{"compound": "Hg3Zn4Se3Te4", "space_group": "R3m", "system": "+1% biaxial strain parallel to (0001)", "method": "r²SCAN", "energy relative to the unstrained cell [meV/atom]": 1.434, "mean in-plane stress, positive in tension [GPa]": 0.812}
{"compound": "Zn3STe2", "space_group": "P3m1", "system": "-0.5% uniaxial strain along [1-100]", "method": "GGA-PBEsol", "energy relative to the unstrained cell [meV/atom]": 0.167, "uniaxial stress, positive in tension [GPa]": -0.339}
{"compound": "C8H8O2Te2", "space_group": "P-1", "system": "+1% biaxial strain parallel to (001), zero out-of-plane strain", "method": "r2SCAN+D3(BJ)-ATM", "energy relative to the unstrained cell [meV/atom]": 0.168, "mean in-plane stress, positive in tension [GPa]": 0.236}
{"compound": "RuPtP", "space_group": "F-43m", "system": "+0.5% biaxial strain in the (110) plane", "method": "PET-OMAD-S (machine-learned potential)", "energy relative to the unstrained cell [meV/atom]": 0.704, "mean in-plane stress, positive in tension [GPa]": 1.556}
{"compound": "Pt4Ag3Sn", "space_group": "I4/mmm", "system": "+2.4% biaxial strain in the (110) plane, other dimensions held", "method": "PET-OMAD-S (machine-learned potential)", "energy relative to the unstrained cell [meV/atom]": 20.41, "mean in-plane stress, positive in tension [GPa]": 7.986}
{"compound": "PbGe2Si5", "space_group": "Pmm2", "system": "-1.2% [001] uniaxial strain", "method": "GGA-PBEsol", "energy relative to the unstrained cell [meV/atom]": 0.903, "uniaxial stress, positive in tension [GPa]": -1.001}
{"compound": "CoRu3Hf4", "space_group": "Pmmm", "system": "+1% biaxial strain parallel to (001), zero out-of-plane strain", "method": "PET-OMat-S (machine-learned potential)", "energy relative to the unstrained cell [meV/atom]": 4.366, "mean in-plane stress, positive in tension [GPa]": 4.080}
{"compound": "pyrite-type PbO2", "space_group": "Pa-3", "system": "-1% biaxial strain parallel to (001)", "method": "mBEEF", "energy relative to the unstrained cell [meV/atom]": 1.847, "mean in-plane stress, positive in tension [GPa]": -2.001}
{"compound": "Sr2TaNO3", "space_group": "Immm", "system": "+3% biaxial strain in the (001) plane", "method": "PET-OMat-S (machine-learned potential)", "energy relative to the unstrained cell [meV/atom]": 22.13, "mean in-plane stress, positive in tension [GPa]": 7.357}
{"compound": "Sn2AuPt9", "space_group": "P4/mmm", "system": "+1% biaxial strain parallel to (001)", "method": "PET-OMat-S (machine-learned potential)", "energy relative to the unstrained cell [meV/atom]": 1.274, "mean in-plane stress, positive in tension [GPa]": 1.193}
{"compound": "Ag4Mg2Sr", "space_group": "I4/mmm", "system": "+2% [110] uniaxial strain", "method": "PET-OMat-S (machine-learned potential)", "energy relative to the unstrained cell [meV/atom]": 1.562, "uniaxial stress, positive in tension [GPa]": 1.143}
{"compound": "Mn2Co21B6", "space_group": "Fm-3m", "system": "+1.5% biaxial strain in the (001) plane", "method": "r²SCAN", "remark": "doubtful", "energy relative to the unstrained cell [meV/atom]": 0.721, "mean in-plane stress, positive in tension [GPa]": 3.843}
{"compound": "SnZnGePAs", "space_group": "P1", "system": "+2% biaxial strain parallel to (001)", "method": "PET-OMAD-S (machine-learned potential)", "energy relative to the unstrained cell [meV/atom]": 5.706, "mean in-plane stress, positive in tension [GPa]": 2.099}
{"compound": "CdHg3STe3", "space_group": "Amm2", "system": "+1% biaxial strain in the (001) plane", "method": "MACE-MPA-0 (machine-learned potential)", "energy relative to the unstrained cell [meV/atom]": 0.761, "mean in-plane stress, positive in tension [GPa]": 0.356}
{"compound": "Cu2NiCoLa2Si4", "space_group": "P4mm", "system": "+3% biaxial strain parallel to (110)", "method": "rMS-RPBEl", "energy relative to the unstrained cell [meV/atom]": 15.84, "mean in-plane stress, positive in tension [GPa]": 5.296}
{"compound": "orthorhombic tridymite (SiO2)", "space_group": "C222_1", "system": "-2% [100] uniaxial strain", "method": "WC", "energy relative to the unstrained cell [meV/atom]": 0.825, "uniaxial stress, positive in tension [GPa]": -0.953}
{"compound": "AuIn", "space_group": "Pnma", "system": "+3.6% uniaxial strain along [100]", "method": "GGA-PBEsol", "remark": "doubtful", "energy relative to the unstrained cell [meV/atom]": 3.392}
{"compound": "PtCoMnMg", "space_group": "P-42m", "system": "+2% biaxial strain parallel to (100)", "method": "MACE-MPA-0 (machine-learned potential)", "energy relative to the unstrained cell [meV/atom]": 2.729, "mean in-plane stress, positive in tension [GPa]": 1.733}
{"compound": "CdBr2", "system": "sheet, +1% uniaxial strain in its plane, at right angles to a shortest lattice vector", "method": "DFT-LDA", "energy relative to the unstrained cell [meV/atom]": 0.399, "uniaxial stress, positive in tension [N/m]": 0.282}
{"compound": "Al5BNP3As2", "space_group": "Pm", "system": "+2% biaxial strain parallel to (100)", "method": "PET-MAD-S 1.6 (machine-learned potential)", "energy relative to the unstrained cell [meV/atom]": 8.266, "mean in-plane stress, positive in tension [GPa]": 3.656}
{"compound": "In8Al2P8BiSb", "space_group": "Pm", "system": "-1% biaxial strain in the (010) plane", "method": "vdW-DF2", "energy relative to the unstrained cell [meV/atom]": 1.425, "mean in-plane stress, positive in tension [GPa]": -0.779}
{"compound": "Nb2Hf2B3", "space_group": "C2/m", "system": "+2% biaxial strain parallel to (001)", "method": "r²SCAN", "remark": "doubtful", "energy relative to the unstrained cell [meV/atom]": 11.31}
{"compound": "Al4Ni2CoFeIr4Zr4", "space_group": "I-42m", "system": "+4.5% biaxial strain parallel to (001), zero out-of-plane strain", "method": "SevenNet-l3i5 (machine-learned potential)", "remark": "doubtful: it relaxed to a cell whose proportions differ from the given one's by over 8%", "energy relative to the unstrained cell [meV/atom]": 56.20, "mean in-plane stress, positive in tension [GPa]": 12.18}
{"compound": "Sc5In4Ge", "space_group": "P4/mmm", "system": "+1.5% biaxial strain in the (110) plane", "method": "PET-OMat-S (machine-learned potential)", "energy relative to the unstrained cell [meV/atom]": 3.068, "mean in-plane stress, positive in tension [GPa]": 1.456}
{"compound": "Sn2SrRb2S4", "space_group": "C2/m", "system": "+1% biaxial strain parallel to (001)", "method": "r²SCAN", "energy relative to the unstrained cell [meV/atom]": 0.867, "mean in-plane stress, positive in tension [GPa]": 0.493}
{"compound": "C4H5BrClN3", "space_group": "P-1", "system": "+4.5% biaxial strain parallel to (001)", "method": "rVV10", "energy relative to the unstrained cell [meV/atom]": 3.150, "mean in-plane stress, positive in tension [GPa]": 0.742}
{"compound": "MgAuY2", "space_group": "Fm-3m", "system": "-2% biaxial strain parallel to (111)", "method": "PET-OMat-S (machine-learned potential)", "energy relative to the unstrained cell [meV/atom]": 6.985, "mean in-plane stress, positive in tension [GPa]": -2.282}
{"compound": "Co6MnTi", "space_group": "P4/mmm", "system": "+0.5% biaxial strain parallel to (001)", "method": "PET-OMat-S (machine-learned potential)", "energy relative to the unstrained cell [meV/atom]": 0.573, "mean in-plane stress, positive in tension [GPa]": 1.655}
{"compound": "CuRuCaSi2", "space_group": "I-4m2", "system": "-1.5% biaxial strain parallel to (001), zero out-of-plane strain", "method": "r²SCAN", "remark": "doubtful", "energy relative to the unstrained cell [meV/atom]": 6.165}
{"compound": "antiperovskite Ba3SnO", "space_group": "Pm-3m", "system": "+3% biaxial strain in the (001) plane, other dimensions held", "method": "SCAN+rVV10", "energy relative to the unstrained cell [meV/atom]": 17.39, "mean in-plane stress, positive in tension [GPa]": 2.675}
{"compound": "PtCoFe2La2B4", "space_group": "C222", "system": "uniaxial ε_[001] = +1.5%, ε⊥ = 0", "method": "PET-MAD-S 1.6 (machine-learned potential)", "energy relative to the unstrained cell [meV/atom]": 2.338, "uniaxial stress, positive in tension [GPa]": 3.531}
{"compound": "CaV2O6", "space_group": "C2/m", "system": "-2.4% biaxial strain in the (001) plane", "method": "SevenNet-0 (machine-learned potential)", "remark": "doubtful: it relaxed to a cell whose proportions differ from the given one's by over 8%", "energy relative to the unstrained cell [meV/atom]": 3.472, "mean in-plane stress, positive in tension [GPa]": -1.389}